DFT results

With DFT (PBE), we obtain for GeO4Si (No. 5) an average nearest-neighbor distance at the 4-coordinate Ge site of 1.756 Å.